First-principles data

Calculations on LiCu3ZnSi2S7 (#9) with HSE yield a calculated Eg of 1.74 eV.
Calculations on In4TeSe3 (P3m1) with r2SCAN+rVV10 yield a calculated Eg of 0.44 eV.
With HSE, we obtain for TlIn3As2P2 (Cmm2) a calculated Eg of 0.29 eV.
Calculations on La3Y2Al3O12 (#230) with r²SCAN yield a calculated Eg of 3.97 eV.
Calculations on BaBON (R3c) with HSE yield a calculated Eg of 4.12 eV.
With r²SCAN, we obtain for Ta5Ni21Pt5Te10 (#79) a calculated Eg of 0.00 eV.
Calculations on CsSc3Ru2Sn (#139) with r²SCAN yield a calculated Eg of 0.00 eV.
With HSE, we obtain for MgFeGe2O6 (#146) a calculated Eg of 2.95 eV.
Calculations on Ag2HgSnSe2S2 (C2) with r2SCAN+rVV10 yield a calculated Eg of 0.20 eV.
Calculations on NaCa2YO4 (#141) with HSE yield a calculated Eg of 5.48 eV.
Calculations on Cd2SF2 (#137) with HSE yield a calculated Eg of 2.24 eV.
With HSE, we obtain for Ca16Si3Sb2Te7 (#6) a calculated Eg of 0.97 eV.
With G0W0 with spin-orbit coupling, we obtain for Ca2MgCdS4 (#10) a calculated Eg of 4.38 eV.
With PBE0, we obtain for Ca2Y2O5 (#63) a calculated Eg of 5.84 eV.
Calculations on K9Sb3H5Br (#1) with HSE yield a calculated Eg of 2.63 eV.
With HSE, we obtain for γ-yttrium pyrosilicate a calculated Eg of 6.73 eV.
Calculations on Rb6K12Tm5AgV12O48 (C2/m) with HSE (remark: 4f levels left out) yield a calculated Eg of 1.78 eV.
With HSE, we obtain for Be2SiC2 (#115) a calculated Eg of 1.54 eV.
Experimentally, CuNb2O6 (phase not stated) has a band gap of 1.9 eV. With HSE, we obtain for columbite copper niobate a calculated Eg of 3.18 eV.
Experiment gives PbO (litharge (α, tetragonal), P4/nmm) a band gap of 1.9 eV. Calculations on lead monoxide (#74) with HSE yield a calculated Eg of 2.91 eV.
Calculations on Ti2Co2Sb2H (#111) (NSP calculation) with r2SCAN+rVV10 yield a calculated Eg of 1.22 eV.
Calculations on NbPt5Si2 (#124) with r2SCAN+rVV10 yield a calculated Eg of 0.00 eV.
Calculations on Bi4B6O15 (#15) with HSE yield a calculated Eg of 4.62 eV.
Calculations on α-titanium nitride iodide (#59) with HSE yield a calculated Eg of 0.44 eV.
Calculations on Ti3Si3TeSe2 (#35) with r2SCAN+rVV10 yield a calculated Eg of 0.00 eV.
Calculations on Be12GeSi8B3C9N3 (#157) with HSE yield a calculated Eg of 1.22 eV.
Calculations on type-I clathrate Ba4Ag3Si20 with r²SCAN yield a calculated Eg of 0.00 eV.
With r2SCAN+rVV10, we obtain for 6H-rubidium magnesium chloride a calculated Eg of 5.72 eV.
With r²SCAN, we obtain for Hf11Mn2Os8Ir3 (P-3m1) a calculated Eg of 0.00 eV.
With r2SCAN+rVV10, we obtain for Mg2RuCl6 (C2/m) a calculated Eg of 2.18 eV.
Calculations on K2CuAlF6 (#225) with HSE yield a calculated Eg of 3.79 eV.
Calculations on AgIn3As2Se2 (#115) with HSEsol yield a calculated Eg of 0.44 eV.